Calculated properties

[r²SCAN] Sc3Ni4B4C3 in I4/mmm: intensity reflection coefficient at 450 nm = 45 %, intensity reflection coefficient at 550 nm = 51 %, intensity reflection coefficient at 633 nm = 50 %, intensity reflection coefficient at 650 nm = 51 %
[r²SCAN] YRuPtSi2 in I-4m2: intensity reflection coefficient at 450 nm = 38 %, intensity reflection coefficient at 550 nm = 53 %, intensity reflection coefficient at 633 nm = 52 %, intensity reflection coefficient at 650 nm = 52 %